Computed values

Calculations on a (11-20)-oriented surface of IrCo2NiGa4 (R-3m, #166) (10.3 Å film) with r²SCAN+rVV10 yield a work function of 4.9 eV.
With HSE06, we obtain for cobalt substituting for palladium in half-Heusler ErPdSb (1 in 8) a density of states within about 0.4 eV of the Fermi level of 0.129 states/eV per atom, a spin polarisation near the Fermi level of -75.86 %, a net spin moment of the cell of 24.95 μB and a largest spin moment on one atom of 3.009 μB.
With r²SCAN, we obtain for NbRu3 (P6_3/mmc, #194) a density of states within about 0.2 eV of the Fermi level of 1.277 states/eV per atom.
With PET-OMat-S (machine-learned potential), we obtain for ZrTiAg (I4mm, #107) (remark: without LO-TO splitting) a highest zone-center phonon of 246 cm⁻¹.
With r²SCAN, we obtain for ordered Ba0.5Sr0.5Ga3Al (P4mm, #99) a volume of 22 Å³ per atom.
Calculations on manganese substituting for copper (site 3 of 3) in Pt2Cu5Zn (Pbam, #55) (1 in 20) with r²SCAN yield a density of states within about 0.4 eV of the Fermi level of 0.235 states/eV per atom, a spin polarisation near the Fermi level of -5.64 %, a net spin moment of the cell of 4.55 μB and a largest spin moment on one atom of 3.978 μB.
With MS1, we obtain for a (100)-oriented surface of SrRuIrGa2 (I-4m2, #119) (8.5 Å film) a computed band gap of 0.0 eV.
With HSE06, we obtain for a (10-10)-oriented surface of Y2FeCo3 (P6_3/mmc, #194) (13.2 Å film) a computed band gap of 0.0 eV.
Calculations on a (11-20)-oriented surface of Mn2Fe2Co (R3m, #160) (6.1 Å film) with GGA-PBEsol (remark: doubtful) yield a work function of 4.3 eV.
Calculations on a (010) film of MgSiPAs (about 8 Å thick ({110} on the underlying tetragonal axes)) with HSE12 yield a computed band gap of 1.8 eV.
With DD-RSH-CAM, we obtain for Cs2MgZnAg2S4 (C222) an onset of strong absorption (10 per μm) of 4.864 eV, a reflectance at 589 nm of 12.45 %, a refractive index at 589 nm of 2.091, an extinction coefficient at 589 nm of 0.000, a refractive index at 193 nm of 2.650 and an extinction coefficient at 193 nm of 1.074.
Calculations on Be3HgSe4 (P-43m, #215) with LDA yield an energy of mixing from HgSe and BeSe in the F-43m structure of 81.89 meV/atom.
Calculations on a (10-10)-oriented surface of MgZn2O3 (P-3m1, #164) (7.8 Å film) with GGA-PBEsol yield an ionization energy of 6.2 eV.
Calculations on a neutral oxygen vacancy defect in Rb2Cd2OSe2 (C2/m, #12) (28-atom cell, from the pure elements) with GAM (remark: doubtful: it includes the strain energy of another functional's geometry) yield a formation energy of 2.4 eV.
Calculations on HfPt4S4Se6 (Cm, #8) with r²SCAN+D3(BJ)-ATM+SOC (remark: doubtful: it includes the strain energy of another functional's geometry) yield a formation energy of -0.7 eV per atom.
With GGA-PBEsol, we obtain for Ca2Zn2SO3 (Pmm2, #25) a formation energy of -1.8 eV per atom.
Calculations on barium substituting for lanthanum (next to 10 Ge and 2 Pt) in La2PtGe3 (Pmm2, #25) (1 in 8) with HSE06 yield a density of states within about 0.4 eV of the Fermi level of 0.322 states/eV per atom.
Calculations on a (110)-oriented surface of TaNi2Al3 (P4/mmm, #123) (6.1 Å film) with HISS+SOC yield a work function of 4.6 eV.
With LDA, we obtain for a (100)-oriented surface of MgPb2SSe2 (Imm2, #44) (8.1 Å film) an electron affinity of 3.6 eV.
With HSE06, we obtain for ordered Mg0.5Zn0.5LaSn (Immm, #71) a bulk modulus of 55 GPa.
Calculations on a (010)-oriented surface of Y3Ag2Si4 (C2/m, #12) (6.3 Å film) with GGA-PBEsol yield a surface energy of 1.4 J/m².
Calculations on a neutral silicon vacancy defect (site 5 of 6) in PtPd3Ni4Si8 (Pm, #6) (32-atom cell, from the pure elements) with PET-MAD-S 1.6 (machine-learned potential) yield a formation energy of 1.2 eV.
Calculations on Zr substituting for Ta (site 2 of 4) in Ta4V5WC5 (P3m1) (8.33% Zr) with r²SCAN yield a lattice constant a of 3.016 Å, a lattice constant c of 23.45 Å, a mean distance from the doped site to its 3 nearest neighbours of 2.243 Å and a change in volume per atom of 0.722 %.
With SevenNet-l3i5 (machine-learned potential), we obtain for gold substituting for tin in strontium orthostannate (P4_2/ncm, #138) (1 in 4) a substitution energy of 5.5 eV.